formula	symmetry	theory	average nearest-neighbor distance around Co (CN = 15) [Å]
B$_2$CoFe$_3$	No. 42	r2SCAN	2.489